Calculated properties

NH2/NH-terminated amorphous Si3N4 (4.3 NH2/nm², 4.3 NH/nm²), reaction N-H* + Ru(tmm)(CO)3 → N-Ru(CO)3(tmm·H)* (Ru(tmm)(CO)3 = tricarbonyl(trimethylenemethane)ruthenium) at a full inhibitor layer of HCOOH (bound by HCOOH + NH2* → CHO2* + NH3; 4.3 per nm²), surface cell area 1.16 nm², p = 10 Pa | transition-state theory on HSE06-D3(BJ)//r2SCAN+rVV10 (remark: not checked against measurements; from a constrained structure, not a true saddle; its edge-sharing tetrahedra may be unusually reactive; one patch of a glass that a learned potential made; the slab has a lower form; the true top may be higher; with estimated vibrations) | Arrhenius activation energy of the reaction from the adsorbed state (250 °C): 1.48 eV | log10 of the rate constant of the reaction from the adsorbed state in s⁻¹ (250 °C): -1.1 | log10 of the reverse rate constant in s⁻¹ (250 °C): 2.9 | log10 of the forward rate per site in s⁻¹, ignoring the reverse reaction (250 °C): -9.3
the gas-phase dissociation MoCl(CO)2 → MoCl(CO) + CO | PBE0-D3(BJ)//ωB97X-D3(BJ) (remark: not checked against measurements; a ground state's spin is unsure) | bond dissociation energy at 0 K: 1.43 eV
the reaction MoH(CO)3* → Mo(CO)3* + H* on Mo(110) | harmonic transition-state theory on optB88-vdW//rev-vdW-DF2 (remark: the same calculation in rev-vdW-DF2 missed its lab check on barriers) | log10 of the forward rate constant in s⁻¹ (200 °C): 10.3 | log10 of the forward rate constant in s⁻¹ (300 °C): 10.8 | log10 of the forward rate constant in s⁻¹ (400 °C): 11.2 | log10 of the backward rate constant in s⁻¹ (300 °C, per site at unit coverages): 6.6
InGaZnO4 (indium gallium zinc oxide) (space group P2/m, #10), Si_Ga-V_O complex, cation-ordered cell, O site with 1 Ga + 3 In neighbours and average bond length 2.15 Å, M = 0 μB at charge +3, M = 1 μB at charge +2 | DD-r2SCAN (remark: one charge is never the lowest (negative U); the pair isn't bound at some charges) | transition level above valence band (+3/+2): 3.32 eV | transition level below conduction band (+3/+2): 0.76 eV